DFT results

With TPSS, we obtain for an isolated sheet of monoclinic ordered SnS0.5Se1.5 [Cm] (1-layer-thick film) a directionally averaged hole effective mass (harmonic mean) of 0.401 m_0. Calculations on InAl4BN6 [Cm] with PBEsol (remark: doubtful) yield a directionally averaged hole effective mass (harmonic mean) of 1.372 m_0. Calculations on orthorhombic SnSi5 (tin silicide) [Imm2] with GLLB-SC yield a directionally averaged hole effective mass (harmonic mean) of 0.211 m_0. Calculations on an isolated sheet of trigonal ordered Hf0.75Zr0.25S2 [P-3m1] (2L) with GLLB-SC yield a directionally averaged hole effective mass (harmonic mean) of 0.308 m_0. Calculations on trigonal MgZn5S3Te3 [P31m] with vdW-DF-C09 yield a directionally averaged hole effective mass (harmonic mean) of 0.275 m_0 and a mixing energy relative to Mg2STe and Zn2STe in the P3m1 structure of 26.83 meV per atom. Calculations on monoclinic La2ScInO6 (lanthanum scandium indium oxide) [P2_1/c] with PBEsol yield a directionally averaged hole effective mass (harmonic mean) of 1.154 m_0, a Hill shear modulus of 69.98 GPa and a polycrystalline Young's modulus (Hill) of 183.4 GPa. Calculations on a sheet of SnPtSSe3 [Pm] (2 layers) with PBEsol yield a directionally averaged hole effective mass (harmonic mean) of 0.416 m_0. With PBE+D3, we obtain for monoclinic zinc metastannate (ZnSnO3) [C2/m] (remark: doubtful) a directionally averaged hole effective mass (harmonic mean) of 2.761 m_0. Calculations on monoclinic ordered Sn0.5Si0.5O2 [C2] with PBE (remark: doubtful) yield a directionally averaged hole effective mass (harmonic mean) of 4.746 m_0. Calculations on rhombohedral ordered In0.6Al0.4P0.6As0.4 [R3m] with WC yield a directionally averaged hole effective mass (harmonic mean) of 0.152 m_0. With PBE+D3(BJ), we obtain for monoclinic YBi2SbS6 [Cm] a directionally averaged hole effective mass (harmonic mean) of 0.930 m_0. Calculations on monoclinic GeSnSiN4 [Cm] with LDA (remark: doubtful) yield a directionally averaged hole effective mass (harmonic mean) of 0.956 m_0. With vdW-DF-cx, we obtain for monoclinic ordered Na2Se0.5S2.5 [Cm] (remark: doubtful) a directionally averaged hole effective mass (harmonic mean) of 1.391 m_0. Calculations on orthorhombic ordered Cd0.5Zn0.5Se0.25S0.75 [Fmm2] with PBEsol yield a directionally averaged hole effective mass (harmonic mean) of 0.275 m_0, a Hill shear modulus of 23.24 GPa, a polycrystalline Young's modulus (Hill) of 62.44 GPa, a maximum zone-centre phonon frequency ω_max of the modelled cell of 305.8 cm⁻¹ and a mixing energy relative to CdZnS2 and CdZnSe2 in the P-4m2 structure of 3.961 meV per atom. Calculations on a sheet of PbZnO2 [P4mm] (2 layers) with r2SCAN yield a directionally averaged hole effective mass (harmonic mean) of 0.547 m_0. With PBE, we obtain for YScInN3 [I4mm] a directionally averaged hole effective mass (harmonic mean) of 0.378 m_0, a Hill shear modulus of 101.3 GPa, a polycrystalline Young's modulus (Hill) of 251.9 GPa, a stiffness matrix element C11 of 327.1 GPa and a stiffness matrix element C12 of 63.24 GPa. Calculations on a sheet of InTe [R3m] (1 layer) with r2SCAN+D3(BJ) yield a directionally averaged hole effective mass (harmonic mean) of 2.946 m_0. With PBE, we obtain for hexagonal boron nitride (BN) [P-6m2] (remark: doubtful) a directionally averaged hole effective mass (harmonic mean) of 0.911 m_0. With PBE+D3(BJ), we obtain for triclinic Re3S4Cl [P-1] a directionally averaged hole effective mass (harmonic mean) of 0.723 m_0. With PBE, we obtain for orthorhombic HfSiSn2O8 [Immm] a directionally averaged hole effective mass (harmonic mean) of 1.696 m_0 and a mixing energy relative to HfSnO4 and SiSnO4 in the Cmmm structure of 35.36 meV per atom. Calculations on monoclinic Sc2In4O9 (scandium indium oxide) [Cm] with PBE yield a directionally averaged hole effective mass (harmonic mean) of 1.259 m_0. Calculations on cubic CsKSe (cesium potassium selenide) [F-43m] with PBEsol (remark: doubtful) yield a directionally averaged hole effective mass (harmonic mean) of 2.077 m_0. Calculations on monoclinic ordered SiTe1.5S0.5 [C2] with mBJ yield a directionally averaged hole effective mass (harmonic mean) of 0.968 m_0. With PBE+U, we obtain for Ti2GeO6 [C2] (remark: doubtful) a directionally averaged hole effective mass (harmonic mean) of 2.916 m_0.